Relaxed structures from a DFT study of SiCl4 adsorbed on Si-terminated TaSi2(10-12) precovered with 3.9 N(CH3)2 per nm²

They can include metastable forms and reference structures, such as a clean host or a free molecule. Learned potentials proposed many of the starting structures, and made any amorphous part.

A slab (C12Cl4H36N6Si61Ta27), relaxed in rev-vdW-DF2 with the first 45 atoms held:
146
Lattice="14.3049 0 0 -4.6427 10.6756 0 0 0 27.5" pbc="T T F"
Si 10.787 1.638 6
Si 6.519 2.264 6.038
Si -0.298 5.197 6
Si 9.74 5.822 6.038
Si 2.923 8.755 6
Si -1.344 9.381 6.038
Si 13.721 0.529 6.488
Si 2.636 4.087 6.488
Si 5.857 7.646 6.488
Ta 8.317 0.564 6.88
Si 4.068 1.101 6.86
Ta 11.538 4.123 6.88
Si 7.289 4.66 6.86
Ta 0.454 7.681 6.88
Si 10.509 8.218 6.86
Ta 0.257 3.004 7.31
Ta 3.478 6.563 7.31
Ta 6.698 10.121 7.31
Ta 1.67 0.107 7.74
Ta 4.891 3.665 7.74
Ta 8.112 7.224 7.74
Si 9.069 3.049 7.759
Si -2.015 6.607 7.759
Si 1.205 10.166 7.759
Si 12.182 1.921 8.132
Si 1.098 5.48 8.132
Si 4.319 9.038 8.132
Si 6.761 2.045 8.581
Si 2.493 2.671 8.62
Si 9.981 5.604 8.581
Si 5.714 6.229 8.62
Si -1.103 9.162 8.581
Si 8.935 9.788 8.62
Si 9.695 0.936 9.069
Si -1.389 4.494 9.069
Si 1.831 8.053 9.069
Si 0.042 1.508 9.442
Si 3.263 5.067 9.442
Si 6.483 8.625 9.442
Ta 4.291 0.971 9.461
Ta 7.512 4.53 9.461
Ta 10.733 8.088 9.461
Ta 10.536 3.411 9.891
Ta -0.548 6.97 9.891
Ta 2.672 10.528 9.891
Ta 11.942 0.517 10.288
Si 5.061 3.456 10.299
Ta 0.859 4.075 10.285
Si 8.263 6.997 10.284
Ta 4.082 7.639 10.288
Si -2.812 10.575 10.296
Si 8.174 2.303 10.719
Si 11.405 5.866 10.705
Si 0.321 9.426 10.704
Si 12.772 3.058 11.122
Si 1.68 6.619 11.136
Si 5.922 6.032 11.221
Si 4.914 10.183 11.185
Si 2.69 2.506 11.289
Si 9.111 9.61 11.28
Si 5.705 1.343 11.746
Si 8.879 4.913 11.728
Si -2.193 8.474 11.734
Ta 0.314 1.43 11.976
Ta 3.532 4.988 11.971
Ta 6.745 8.513 11.994
Si 10.353 1.911 12.181
Si -0.722 5.473 12.183
Si 2.484 9.024 12.178
Ta 3.303 0.251 12.34
Ta 9.734 7.355 12.325
Ta 6.532 3.811 12.356
Si 12.152 0.301 12.922
Ta 7.958 0.792 12.893
Si 1.118 3.886 12.917
Ta 11.13 4.415 12.868
Si 4.317 7.467 12.88
Ta 0.043 7.966 12.872
Si 7.328 6.242 13.182
Si 4.136 2.762 13.309
Si -3.807 9.897 13.306
Si 12.916 2.699 13.5
Si 1.883 6.295 13.527
Si 8.759 3.192 13.586
Si -2.353 6.779 13.576
Si 0.869 10.363 13.584
Si 5.101 9.682 13.829
N 9.895 3.969 14.838
N -1.158 7.442 14.839
N 6.706 0.258 14.876
N 3.835 2.957 15.029
N 9.974 9.886 14.99
H 4.803 4.826 15.113
H -0.482 5.428 15.094
H 8.894 5.827 15.078
H 9.685 7.813 15.137
H 2.605 8.878 15.139
H 0.537 1.285 15.225
H 10.788 2.075 15.175
H 6.172 2.288 15.218
H 5.664 7.118 15.186
H -1.891 9.41 15.179
H 2.848 1.127 15.302
N 5.524 9.206 15.481
C 9.364 8.742 15.635
H 8.258 8.784 15.583
C 0.101 0.426 15.748
C 10.495 2.966 15.742
C 4.169 4.179 15.736
C 9.406 5.07 15.684
C -0.659 6.334 15.689
C -1.493 8.561 15.741
C 2.396 9.774 15.738
C 6.477 1.402 15.778
C 3.062 2.057 15.85
H 13.323 0.636 15.884
H 3.256 4.749 16.011
C 5.613 7.858 15.999
H 2.099 2.52 16.145
H 10.032 0.508 16.163
H 11.394 3.39 16.222
H 10.261 5.544 16.199
H 0.289 6.641 16.161
H 7.421 1.623 16.308
H -0.577 8.882 16.266
H 8.694 4.691 16.443
H 1.548 9.556 16.415
H 3.273 10.012 16.352
H 5.705 1.157 16.531
H 9.769 2.68 16.527
H -1.398 6.101 16.48
H -2.237 8.245 16.496
C 5.7 10.197 16.524
H 4.733 7.612 16.629
H 6.518 7.728 16.627
H 4.712 3.946 16.674
H 9.664 8.685 16.701
H 0.559 0.346 16.755
H 3.601 1.803 16.786
H 6.757 10.261 16.857
H 5.094 9.954 17.419
Cl 2.289 6.806 18.164
Cl 5.283 5.74 19.166
Si 3.635 6.813 19.693
Cl 4.177 8.733 20.105
Cl 2.783 5.98 21.343

A slab (C12Cl4H36N6Si61Ta27), relaxed in rev-vdW-DF2 with the first 45 atoms held:
146
Lattice="14.3049 0 0 -4.6427 10.6756 0 0 0 27.5" pbc="T T F"
Si 10.787 1.638 6
Si 6.519 2.264 6.038
Si -0.298 5.197 6
Si 9.74 5.822 6.038
Si 2.923 8.755 6
Si -1.344 9.381 6.038
Si 13.721 0.529 6.488
Si 2.636 4.087 6.488
Si 5.857 7.646 6.488
Ta 8.317 0.564 6.88
Si 4.068 1.101 6.86
Ta 11.538 4.123 6.88
Si 7.289 4.66 6.86
Ta 0.454 7.681 6.88
Si 10.509 8.218 6.86
Ta 0.257 3.004 7.31
Ta 3.478 6.563 7.31
Ta 6.698 10.121 7.31
Ta 1.67 0.107 7.74
Ta 4.891 3.665 7.74
Ta 8.112 7.224 7.74
Si 9.069 3.049 7.759
Si -2.015 6.607 7.759
Si 1.205 10.166 7.759
Si 12.182 1.921 8.132
Si 1.098 5.48 8.132
Si 4.319 9.038 8.132
Si 6.761 2.045 8.581
Si 2.493 2.671 8.62
Si 9.981 5.604 8.581
Si 5.714 6.229 8.62
Si -1.103 9.162 8.581
Si 8.935 9.788 8.62
Si 9.695 0.936 9.069
Si -1.389 4.494 9.069
Si 1.831 8.053 9.069
Si 0.042 1.508 9.442
Si 3.263 5.067 9.442
Si 6.483 8.625 9.442
Ta 4.291 0.971 9.461
Ta 7.512 4.53 9.461
Ta 10.733 8.088 9.461
Ta 10.536 3.411 9.891
Ta -0.548 6.97 9.891
Ta 2.672 10.528 9.891
Ta 11.949 0.527 10.296
Si 5.035 3.44 10.286
Ta 0.861 4.084 10.293
Si 8.273 7.019 10.299
Ta 4.081 7.636 10.288
Si -2.815 10.554 10.297
Si 8.187 2.31 10.701
Si 11.402 5.866 10.717
Si 0.311 9.425 10.722
Si 4.902 10.18 11.13
Si 2.681 2.472 11.231
Si 12.767 3.076 11.188
Si 1.695 6.633 11.189
Si 9.14 9.597 11.209
Si 5.891 6.066 11.297
Si 5.655 1.355 11.72
Si 8.927 4.909 11.728
Si -2.174 8.474 11.734
Ta 0.291 1.409 12.001
Ta 3.518 4.963 11.996
Ta 6.751 8.556 11.968
Si 10.357 1.907 12.193
Si -0.738 5.467 12.202
Si 2.494 9.029 12.198
Ta 6.51 3.806 12.322
Ta 3.292 0.259 12.37
Ta 9.752 7.38 12.354
Si 12.199 0.377 12.911
Ta 7.899 0.866 12.86
Si 1.077 3.896 12.89
Ta 11.167 4.372 12.893
Si 4.306 7.437 12.927
Ta 0.083 7.941 12.883
Si 4.118 2.7 13.168
Si -3.768 9.792 13.161
Si 7.354 6.335 13.276
Si 5.103 9.876 13.514
Si 8.723 3.253 13.555
Si -2.334 6.795 13.578
Si 0.893 10.318 13.595
Si 13.044 2.704 13.843
Si 1.842 6.12 13.827
N 6.677 0.432 14.834
N -1.246 7.575 14.849
N 9.886 3.843 14.859
N 6.964 6.42 14.983
H -2.016 9.561 14.976
H 10.475 1.8 15.097
H 5.697 2.304 15.065
H 6.183 4.478 15.144
H 2.296 3.556 15.241
H 9.352 5.872 15.216
H 7.766 8.354 15.213
H 2.925 9.211 15.184
H -0.142 0.33 15.292
H -0.482 5.65 15.309
N -0.839 2.31 15.516
N 2.266 5.653 15.483
C -1.688 8.744 15.63
C 6.19 1.54 15.676
C 10.185 2.663 15.708
C 6.148 5.445 15.67
H 5.089 5.763 15.707
C 7.102 7.65 15.737
C 2.641 10.111 15.742
H 1.113 1.478 15.815
C 9.613 4.969 15.773
C -0.819 6.555 15.824
C 0.038 1.22 15.912
H 6.121 8.151 15.883
C 2.611 4.327 15.958
H 3.698 4.201 16.131
H 7.044 2.005 16.2
H -1.65 4.1 16.247
H 2.059 7.624 16.16
H -0.838 9.111 16.234
H 3.546 10.54 16.204
H 9.294 2.394 16.305
H -2.52 8.472 16.308
H 5.468 1.168 16.428
H 10.998 2.9 16.402
H 10.522 5.168 16.366
H 0.006 6.949 16.434
H 8.792 4.719 16.471
H -1.658 6.302 16.5
C 2.492 6.671 16.487
H 1.925 9.837 16.541
C -0.961 3.309 16.563
H 6.5 5.296 16.711
H 3.571 6.838 16.684
H 7.523 7.441 16.741
H 0.009 3.782 16.808
H 2.101 4.126 16.921
H -0.154 0.95 16.966
Cl 11.384 0.027 17.374
H 12.956 2.852 17.495
H 2.023 6.388 17.452
Cl 4.58 8.616 18.799
Si 5.564 10.389 18.998
Cl 8.84 1.221 19.152
Cl 6.712 10.348 20.679

A slab (C12Cl4H36N6Si61Ta27), relaxed in rev-vdW-DF2 with the first 45 atoms held:
146
Lattice="14.3049 0 0 -4.6427 10.6756 0 0 0 27.5" pbc="T T F"
Si 10.787 1.638 6
Si 6.519 2.264 6.038
Si -0.298 5.197 6
Si 9.74 5.822 6.038
Si 2.923 8.755 6
Si -1.344 9.381 6.038
Si 13.721 0.529 6.488
Si 2.636 4.087 6.488
Si 5.857 7.646 6.488
Ta 8.317 0.564 6.88
Si 4.068 1.101 6.86
Ta 11.538 4.123 6.88
Si 7.289 4.66 6.86
Ta 0.454 7.681 6.88
Si 10.509 8.218 6.86
Ta 0.257 3.004 7.31
Ta 3.478 6.563 7.31
Ta 6.698 10.121 7.31
Ta 1.67 0.107 7.74
Ta 4.891 3.665 7.74
Ta 8.112 7.224 7.74
Si 9.069 3.049 7.759
Si -2.015 6.607 7.759
Si 1.205 10.166 7.759
Si 12.182 1.921 8.132
Si 1.098 5.48 8.132
Si 4.319 9.038 8.132
Si 6.761 2.045 8.581
Si 2.493 2.671 8.62
Si 9.981 5.604 8.581
Si 5.714 6.229 8.62
Si -1.103 9.162 8.581
Si 8.935 9.788 8.62
Si 9.695 0.936 9.069
Si -1.389 4.494 9.069
Si 1.831 8.053 9.069
Si 0.042 1.508 9.442
Si 3.263 5.067 9.442
Si 6.483 8.625 9.442
Ta 4.291 0.971 9.461
Ta 7.512 4.53 9.461
Ta 10.733 8.088 9.461
Ta 10.536 3.411 9.891
Ta -0.548 6.97 9.891
Ta 2.672 10.528 9.891
Ta 11.942 0.517 10.288
Si 5.061 3.456 10.299
Ta 0.859 4.075 10.285
Si 8.262 6.997 10.284
Ta 4.082 7.639 10.288
Si -2.812 10.575 10.296
Si 8.174 2.303 10.719
Si 11.405 5.866 10.705
Si 0.321 9.426 10.704
Si 12.772 3.058 11.122
Si 1.68 6.62 11.136
Si 5.922 6.033 11.221
Si 4.914 10.183 11.185
Si 2.69 2.506 11.289
Si 9.112 9.611 11.28
Si 5.705 1.343 11.746
Si 8.879 4.913 11.728
Si -2.193 8.474 11.734
Ta 0.314 1.43 11.976
Ta 3.532 4.988 11.971
Ta 6.745 8.513 11.995
Si 10.353 1.911 12.181
Si -0.722 5.473 12.183
Si 2.484 9.024 12.178
Ta 3.303 0.251 12.34
Ta 9.734 7.355 12.325
Ta 6.532 3.811 12.356
Si 12.152 0.301 12.922
Ta 7.958 0.792 12.893
Si 1.117 3.886 12.917
Ta 11.13 4.415 12.868
Si 4.317 7.467 12.88
Ta 0.043 7.966 12.872
Si 7.328 6.242 13.182
Si 4.136 2.763 13.309
Si -3.807 9.897 13.306
Si 12.915 2.699 13.5
Si 1.882 6.295 13.527
Si 8.759 3.192 13.586
Si -2.353 6.779 13.576
Si 0.869 10.363 13.584
Si 5.101 9.682 13.829
N 9.895 3.968 14.838
N -1.158 7.442 14.839
N 6.705 0.258 14.876
N 3.835 2.957 15.029
N 9.974 9.886 14.99
H 4.804 4.825 15.114
H -0.483 5.428 15.094
H 8.895 5.827 15.078
H 9.686 7.813 15.137
H 2.605 8.878 15.139
H 0.536 1.285 15.225
H 10.787 2.074 15.175
H 6.172 2.289 15.217
H 5.663 7.118 15.184
H -1.891 9.41 15.179
H 2.846 1.127 15.301
N 5.523 9.205 15.481
C 9.364 8.741 15.635
H 8.258 8.783 15.583
C 0.1 0.425 15.748
C 10.494 2.965 15.742
C 4.17 4.178 15.737
C 9.406 5.07 15.684
C -0.659 6.334 15.689
C -1.493 8.561 15.741
C 2.395 9.774 15.738
C 6.477 1.403 15.778
C 3.061 2.057 15.849
H 13.322 0.634 15.884
H 3.257 4.749 16.013
C 5.611 7.857 15.998
H 2.098 2.521 16.145
H 10.031 0.507 16.165
H 11.393 3.389 16.222
H 10.261 5.543 16.199
H 0.289 6.641 16.161
H 7.42 1.624 16.308
H -0.577 8.882 16.266
H 8.694 4.69 16.442
H 1.547 9.557 16.415
H 3.272 10.012 16.352
H 5.704 1.158 16.531
H 9.768 2.68 16.527
H -1.398 6.101 16.48
H -2.237 8.245 16.496
C 5.699 10.195 16.525
H 4.73 7.611 16.627
H 6.515 7.726 16.626
H 4.714 3.944 16.674
H 9.665 8.685 16.701
H 0.557 0.346 16.755
H 3.599 1.802 16.785
H 6.756 10.259 16.858
H 5.093 9.951 17.42
Cl 2.28 6.816 18.171
Cl 5.278 5.751 19.164
Si 3.63 6.819 19.697
Cl 4.168 8.739 20.113
Cl 2.783 5.981 21.347

A slab (C12Cl4H36N6Si61Ta27), relaxed in rev-vdW-DF2 with the first 45 atoms held:
146
Lattice="14.3049 0 0 -4.6427 10.6756 0 0 0 27.5" pbc="T T F"
Si 10.787 1.638 6
Si 6.519 2.264 6.038
Si -0.298 5.197 6
Si 9.74 5.822 6.038
Si 2.923 8.755 6
Si -1.344 9.381 6.038
Si 13.721 0.529 6.488
Si 2.636 4.087 6.488
Si 5.857 7.646 6.488
Ta 8.317 0.564 6.88
Si 4.068 1.101 6.86
Ta 11.538 4.123 6.88
Si 7.289 4.66 6.86
Ta 0.454 7.681 6.88
Si 10.509 8.218 6.86
Ta 0.257 3.004 7.31
Ta 3.478 6.563 7.31
Ta 6.698 10.121 7.31
Ta 1.67 0.107 7.74
Ta 4.891 3.665 7.74
Ta 8.112 7.224 7.74
Si 9.069 3.049 7.759
Si -2.015 6.607 7.759
Si 1.205 10.166 7.759
Si 12.182 1.921 8.132
Si 1.098 5.48 8.132
Si 4.319 9.038 8.132
Si 6.761 2.045 8.581
Si 2.493 2.671 8.62
Si 9.981 5.604 8.581
Si 5.714 6.229 8.62
Si -1.103 9.162 8.581
Si 8.935 9.788 8.62
Si 9.695 0.936 9.069
Si -1.389 4.494 9.069
Si 1.831 8.053 9.069
Si 0.042 1.508 9.442
Si 3.263 5.067 9.442
Si 6.483 8.625 9.442
Ta 4.291 0.971 9.461
Ta 7.512 4.53 9.461
Ta 10.733 8.088 9.461
Ta 10.536 3.411 9.891
Ta -0.548 6.97 9.891
Ta 2.672 10.528 9.891
Ta 11.946 0.526 10.294
Si 5.053 3.461 10.299
Ta 0.861 4.078 10.287
Si 8.27 6.995 10.298
Ta 4.085 7.645 10.297
Si -2.829 10.556 10.285
Si 8.181 2.307 10.717
Si 11.395 5.866 10.721
Si 0.324 9.426 10.701
Si 1.681 6.622 11.13
Si 12.779 3.075 11.189
Si 5.919 6.039 11.21
Si 9.121 9.588 11.23
Si 4.904 10.194 11.188
Si 2.669 2.506 11.293
Si 5.706 1.349 11.728
Si 8.909 4.916 11.735
Si -2.209 8.471 11.72
Ta 0.297 1.405 11.996
Ta 3.529 4.997 11.968
Ta 6.733 8.527 12.002
Si 10.347 1.909 12.203
Si -0.726 5.471 12.197
Si 2.496 9.024 12.194
Ta 3.29 0.246 12.318
Ta 6.53 3.821 12.354
Ta 9.733 7.375 12.37
Si 12.166 0.346 12.892
Ta 7.946 0.816 12.894
Si 1.086 3.881 12.924
Ta 11.168 4.383 12.884
Si 4.339 7.498 12.913
Ta 0.035 7.984 12.861
Si 7.313 6.234 13.164
Si -3.748 9.817 13.166
Si 4.132 2.772 13.263
Si 1.888 6.323 13.515
Si 8.75 3.236 13.578
Si -2.328 6.759 13.594
Si 0.861 10.369 13.555
Si 12.943 2.575 13.834
Si 5.195 9.844 13.842
N 9.839 4.016 14.849
N -1.188 7.55 14.834
N 6.661 0.286 14.864
N 3.726 2.831 14.965
H 9.066 6.001 14.98
H 2.948 0.886 15.102
H 2.608 8.921 15.101
H -2.175 9.418 15.059
H 13.414 0.016 15.235
H 6.13 2.317 15.211
H 4.516 4.767 15.224
H -0.289 5.658 15.186
H 10.607 2.092 15.305
H 6.33 7.475 15.322
N 13.373 2.111 15.49
N 5.631 9.46 15.512
C 2.903 1.85 15.633
C 9.394 5.183 15.633
H 1.843 2.165 15.656
C 3.853 4.05 15.733
C -0.588 6.552 15.746
C -1.682 8.656 15.674
H 7.605 8.652 15.723
C 2.322 9.784 15.715
C 6.386 1.416 15.773
C 10.27 2.996 15.822
H 2.868 4.543 15.883
C 6.539 8.392 15.894
C 13.696 0.782 15.971
H 0.47 0.655 16.191
H -1.155 4.077 16.173
H 10.242 5.549 16.239
H 0.306 6.981 16.23
H -0.832 9.125 16.201
H 9.417 0.548 16.256
H 8.561 4.907 16.307
H 1.433 9.515 16.317
H 7.293 1.616 16.369
H 11.096 3.39 16.43
H -2.407 8.283 16.422
H 3.139 10.023 16.404
H 5.561 1.17 16.468
H 9.433 2.741 16.5
C -0.726 3.125 16.505
H -1.317 6.267 16.529
C 5.475 10.441 16.569
H 3.242 1.694 16.678
H 0.349 3.294 16.726
H 4.272 3.824 16.734
H 11.075 0.256 16.832
H 13.147 0.573 16.91
H 6.411 8.161 16.966
Cl 3.533 7.113 17.262
H -1.213 2.836 17.457
H 5.087 9.965 17.492
Cl 6.15 5.456 18.501
Si 4.321 6.253 18.925
Cl 3.077 4.78 19.587
Cl 4.535 7.667 20.378

A slab (C12Cl4H36N6Si61Ta27), relaxed in rev-vdW-DF2 with the first 45 atoms held:
146
Lattice="14.3049 0 0 -4.6427 10.6756 0 0 0 27.5" pbc="T T F"
Si 10.787 1.638 6
Si 6.519 2.264 6.038
Si -0.298 5.197 6
Si 9.74 5.822 6.038
Si 2.923 8.755 6
Si -1.344 9.381 6.038
Si 13.721 0.529 6.488
Si 2.636 4.087 6.488
Si 5.857 7.646 6.488
Ta 8.317 0.564 6.88
Si 4.068 1.101 6.86
Ta 11.538 4.123 6.88
Si 7.289 4.66 6.86
Ta 0.454 7.681 6.88
Si 10.509 8.218 6.86
Ta 0.257 3.004 7.31
Ta 3.478 6.563 7.31
Ta 6.698 10.121 7.31
Ta 1.67 0.107 7.74
Ta 4.891 3.665 7.74
Ta 8.112 7.224 7.74
Si 9.069 3.049 7.759
Si -2.015 6.607 7.759
Si 1.205 10.166 7.759
Si 12.182 1.921 8.132
Si 1.098 5.48 8.132
Si 4.319 9.038 8.132
Si 6.761 2.045 8.581
Si 2.493 2.671 8.62
Si 9.981 5.604 8.581
Si 5.714 6.229 8.62
Si -1.103 9.162 8.581
Si 8.935 9.788 8.62
Si 9.695 0.936 9.069
Si -1.389 4.494 9.069
Si 1.831 8.053 9.069
Si 0.042 1.508 9.442
Si 3.263 5.067 9.442
Si 6.483 8.625 9.442
Ta 4.291 0.971 9.461
Ta 7.512 4.53 9.461
Ta 10.733 8.088 9.461
Ta 10.536 3.411 9.891
Ta -0.548 6.97 9.891
Ta 2.672 10.528 9.891
Ta 11.946 0.526 10.293
Si 5.052 3.461 10.299
Ta 0.861 4.078 10.288
Si 8.27 6.995 10.297
Ta 4.085 7.645 10.297
Si -2.829 10.556 10.286
Si 8.181 2.307 10.717
Si 11.395 5.867 10.721
Si 0.324 9.427 10.701
Si 1.681 6.622 11.13
Si 12.779 3.075 11.189
Si 5.918 6.038 11.21
Si 9.121 9.589 11.23
Si 4.904 10.194 11.189
Si 2.669 2.507 11.295
Si 5.707 1.35 11.727
Si 8.91 4.915 11.733
Si -2.208 8.472 11.72
Ta 0.296 1.405 11.996
Ta 3.529 4.997 11.968
Ta 6.733 8.526 12.002
Si 10.346 1.909 12.202
Si -0.726 5.471 12.198
Si 2.494 9.024 12.194
Ta 3.289 0.247 12.32
Ta 6.531 3.821 12.353
Ta 9.734 7.375 12.37
Si 12.163 0.341 12.891
Ta 7.946 0.815 12.894
Si 1.086 3.879 12.926
Ta 11.168 4.383 12.884
Si 4.337 7.496 12.913
Ta 0.036 7.985 12.861
Si 7.316 6.233 13.16
Si -3.748 9.817 13.167
Si 4.134 2.773 13.27
Si 1.884 6.32 13.514
Si 8.751 3.236 13.578
Si -2.327 6.76 13.595
Si 0.859 10.373 13.555
Si 12.932 2.568 13.829
Si 5.189 9.83 13.846
N 9.839 4.016 14.849
N -1.187 7.553 14.834
N 6.662 0.292 14.861
N 3.744 2.849 14.976
H 9.069 6.002 14.977
H 2.951 0.911 15.132
H 2.593 8.923 15.097
H -2.171 9.424 15.057
H 13.405 0.009 15.237
H 6.141 2.325 15.212
H 4.551 4.78 15.21
H -0.285 5.664 15.191
H 10.604 2.092 15.307
H 6.364 7.474 15.295
N 13.36 2.104 15.485
N 5.623 9.439 15.517
C 9.396 5.185 15.631
C 2.92 1.878 15.658
H 1.863 2.203 15.691
C 3.887 4.075 15.733
C -0.581 6.561 15.747
C -1.68 8.662 15.672
C 2.321 9.79 15.711
C 6.393 1.421 15.771
C 10.268 2.996 15.823
H 7.605 8.66 15.764
H 2.906 4.577 15.88
C 6.54 8.377 15.899
C 13.703 0.78 15.963
H 0.482 0.659 16.156
H -1.16 4.075 16.16
H 10.245 5.551 16.235
H 0.316 6.995 16.22
H -0.83 9.129 16.199
H 9.429 0.54 16.256
H 8.563 4.912 16.308
H 1.436 9.528 16.323
H 7.303 1.615 16.366
H 11.094 3.39 16.431
H -2.406 8.29 16.42
H 3.147 10.023 16.391
H 5.569 1.178 16.468
H 9.43 2.743 16.5
C -0.726 3.123 16.49
H -1.304 6.281 16.539
C 5.487 10.433 16.568
H 3.266 1.727 16.701
H 0.351 3.292 16.692
H 4.311 3.863 16.735
H 11.094 0.244 16.812
H 13.177 0.573 16.916
H 6.386 8.114 16.961
Cl 3.586 7.16 17.195
H -1.199 2.839 17.452
H 5.108 9.967 17.499
Cl 1.381 5.207 18.748
Si 3.021 6.394 18.987
Cl 4.543 5.288 19.77
Cl 2.565 7.921 20.258
